Computed values

Q: What does r2SCAN meta-GGA give for the (100) surface of TiPd2Sn (I4/mmm) (4.3 Å film)?
A: The mean distance to the nearest neighbour is 2.615 Å, the distance between the film's outermost nuclei is 2.696 Å and the shortest distance between two atoms is 2.566 Å.

Q: What does r2SCAN meta-GGA give for the (100) surface of InAgKCl6 (#5) (d_slab = 10.4 Å)?
A: The mean distance to the nearest neighbour is 2.503 Å, the distance between the film's outermost nuclei is 9.719 Å and the shortest distance between two atoms is 2.356 Å.

Q: What does r2SCAN meta-GGA give for the (001) surface of AlCuNi (#63) (d_slab = 5.7 Å)?
A: The mean distance to the nearest neighbour is 2.436 Å, the distance between the film's outermost nuclei is 3.894 Å and the shortest distance between two atoms is 2.396 Å.

Task: estimate the r2SCAN meta-GGA result for the (110) surface of AuSnSb2 (I-42d) (4.5 Å film).
Answer: mean distance to the nearest neighbour 2.671 Å, distance between the film's outermost nuclei 2.984 Å and shortest distance between two atoms 2.619 Å

Task: estimate the r2SCAN meta-GGA result for the (010) surface of NiLa5Te2 (#55) (d_slab = 6.3 Å).
Answer: mean distance to the nearest neighbour 2.937 Å, distance between the film's outermost nuclei 4.610 Å and shortest distance between two atoms 2.574 Å

Task: estimate the HSE06 hybrid DFT result for the (10-10) surface of CrLiRb2I6 (#164) (d_slab = 13.6 Å).
Answer: mean distance to the nearest neighbour 2.961 Å, distance between the film's outermost nuclei 11.48 Å and shortest distance between two atoms 2.748 Å

Q: What does r2SCAN meta-GGA give for the (110) surface of PtRh4Ti5 (#123) (d_slab = 4.1 Å)?
A: The mean distance to the nearest neighbour is 2.593 Å, the distance between the film's outermost nuclei is 2.178 Å and the shortest distance between two atoms is 2.565 Å.

Task: estimate the DFT (PBEsol) result for the (101) surface of Pt5Fe (#123) (d_slab = 8.0 Å).
Answer: mean distance to the nearest neighbour 2.619 Å, distance between the film's outermost nuclei 6.822 Å and shortest distance between two atoms 2.553 Å

Task: estimate the r2SCAN meta-GGA result for the (11-20) surface of Sc2SiS (#166) (d_slab = 5.5 Å).
Answer: mean distance to the nearest neighbour 2.629 Å, distance between the film's outermost nuclei 4.216 Å and shortest distance between two atoms 2.579 Å

Task: estimate the DFT (PBEsol) result for a film, in (110) orientation, of Fe2WV (approx. thickness 8 Å, Mn instead of the outermost Fe) (remark: doubtful).
Answer: mean distance to the nearest neighbour 2.435 Å, height between the outermost atoms 6.208 Å and distance from a replaced site to the nearest atom of the rest of the film 2.377 Å

Q: What does r2SCAN meta-GGA give for the (11-20) surface of GaInNAs (#160) (d_slab = 5.6 Å)?
A: The mean distance to the nearest neighbour is 2.118 Å, the distance between the film's outermost nuclei is 4.905 Å and the shortest distance between two atoms is 1.853 Å.

Q: What does r2SCAN meta-GGA give for the (100) surface of SrFeRhAs2 (I-4m2) (6.0 Å film)?
A: The mean distance to the nearest neighbour is 2.538 Å, the distance between the film's outermost nuclei is 4.287 Å and the shortest distance between two atoms is 2.314 Å.

Task: estimate the r2SCAN meta-GGA result for the (010) surface of In5As2Sb3 (#8) (d_slab = 6.7 Å).
Answer: mean distance to the nearest neighbour 2.698 Å, distance between the film's outermost nuclei 5.182 Å and shortest distance between two atoms 2.617 Å

Task: estimate the DFT (PBEsol) result for a (110) film of Ca2PdAu (about 10 Å thick, with Sc for the outermost Ca).
Answer: mean distance to the nearest neighbour 2.753 Å, height between the outermost atoms 7.263 Å and distance from a replaced site to the nearest atom of the rest of the film 2.593 Å

Task: estimate the r2SCAN meta-GGA result for the (110) surface of Rh5Y4Sr (#123) (d_slab = 9.6 Å).
Answer: mean distance to the nearest neighbour 2.828 Å, distance between the film's outermost nuclei 8.248 Å and shortest distance between two atoms 2.689 Å

Q: What does r2SCAN meta-GGA give for the (110) surface of Ti3Mo2Pt (P4/mmm) (4.4 Å film)?
A: The mean distance to the nearest neighbour is 2.579 Å, the distance between the film's outermost nuclei is 2.186 Å and the shortest distance between two atoms is 2.569 Å.

Q: What does r2SCAN meta-GGA give for the (001) surface of In8Mg (#139) (d_slab = 4.9 Å)?
A: The mean distance to the nearest neighbour is 3.158 Å, the distance between the film's outermost nuclei is 2.551 Å and the shortest distance between two atoms is 3.120 Å.

Task: estimate the r2SCAN meta-GGA result for the (101) surface of AgZrMg (#129) (d_slab = 12.6 Å).
Answer: mean distance to the nearest neighbour 2.876 Å, distance between the film's outermost nuclei 11.85 Å and shortest distance between two atoms 2.776 Å

Q: What does r2SCAN meta-GGA give for the (001) surface of Ag2SbF8 (#12) (d_slab = 8.8 Å)?
A: The mean distance to the nearest neighbour is 1.970 Å, the distance between the film's outermost nuclei is 7.109 Å and the shortest distance between two atoms is 1.892 Å.

Q: What does r2SCAN meta-GGA give for the (10-10) surface of Sn6CuAu2Ni3 (#164) (d_slab = 10.6 Å)?
A: The mean distance to the nearest neighbour is 2.575 Å, the distance between the film's outermost nuclei is 9.361 Å and the shortest distance between two atoms is 2.508 Å.

Task: estimate the r2SCAN meta-GGA result for the (001) surface of BiSn2Au6 (#15) (d_slab = 14.0 Å).
Answer: mean distance to the nearest neighbour 2.772 Å, distance between the film's outermost nuclei 12.38 Å and shortest distance between two atoms 2.718 Å

Q: What does r2SCAN meta-GGA give for the (110) surface of GaCuPdIr (#216) (d_slab = 4.2 Å)?
A: The mean distance to the nearest neighbour is 2.538 Å, the distance between the film's outermost nuclei is 2.328 Å and the shortest distance between two atoms is 2.510 Å.

Task: estimate the HSE06+D3 result for a free-standing 2D crystal of Pt2S3Se (#11) (thickness 1 layer).
Answer: mean distance to the nearest neighbour 2.389 Å, height between the outermost atoms 2.904 Å, lattice constant a 3.549 Å and lattice constant b 12.29 Å

Q: What does DFT (PBEsol) give for a film, in (001) orientation, of Sn6Co4Ca (film thickness ~9 Å, plane indexed on the ordered lattice, Si replacing the outermost Sn atoms)?
A: The mean distance to the nearest neighbour is 2.456 Å, the height between the outermost atoms is 8.010 Å and the distance from a replaced site to the nearest atom of the rest of the film is 2.250 Å.